DFT results

Formula; Space group; Functional; Density of states at the Fermi energy [per eV per atom]
Ca3LaZn8; P3m1; DFT (r2SCAN); 0.42
monoclinic Ba8InGe2; No. 12; DFT (r2SCAN); 0.32
orthorhombic GaBi; No. 69; r2SCAN+rVV10; 0.42
hexagonal MgZnAl; No. 189; DFT (r2SCAN); 0.32
orthorhombic GdNiAl4; No. 63; DFT (r2SCAN); 0.32
rhombohedral Ti4VS8; No. 166; DFT (r2SCAN); 0.35
orthorhombic NiRh4Pt5; No. 47; DFT (r2SCAN); 1.41
monoclinic Y3Se2S2; No. 12; r2SCAN+rVV10; 0.25
orthorhombic Ta3SiC; No. 63; DFT (r2SCAN); 0.40
Sr2MnPd3Sn4; P-4m2; DFT (r2SCAN); 0.49
orthorhombic EuZnSn; No. 62; DFT (r2SCAN); 0.30
Y2ScAlC; P4/mmm; DFT (r2SCAN); 0.14